Computed values

1. CoTa₅ in C2/m, no. 12: PBEsol+SOC DOS within ~0.2 eV of EF 0.730 states/eV per atom
2. HfNi₂Ge₂ in I4/mmm, no. 139, (100) face, 7.6 Å thick film: HISS DOS within ~0.2 eV of EF 0.501 states/eV per atom